Calculations on Mn at the Σ3 (112)[1-10] symmetric tilt grain boundary (coherent twin) in bcc Mo (substituting for Mo, 2.74 solute atoms per nm²) with r²SCAN (remark: the functionals differ on the solute's moment) yield a m_Mn, magnetic moment of the Mn solute of 3.37 μ_B.

With PBEsol, we obtain for the manganese-containing Σ = 3 (111)[11̄0] symmetrical tilt (coherent twin) boundary in face-centred cubic Cu (substituted for Cu, areal solute concentration 1.51 atoms/nm²) (remark: the solute's site lies off the boundary plane) a m_Mn, magnetic moment of the Mn solute of 3.47 μ_B.

With LDA, we obtain for Mn on the Al site at the Σ3 (112)[11̄0] symmetric tilt grain boundary of CsCl-type RuAl (boundary loaded with 2.29 solute atoms per nm²) (remark: the functionals differ on the solute's moment) a m_Mn, magnetic moment of the Mn solute of 1.40 μ_B.

With r²SCAN, we obtain for Mn substituting for Co at the Σ11 (113)[1-10] symmetric tilt grain boundary in fluorite CoSi2 (1.07 solute atoms per nm²) (remark: the functionals differ on the solute's moment) a m_Mn, magnetic moment of the Mn solute of 1.79 μ_B.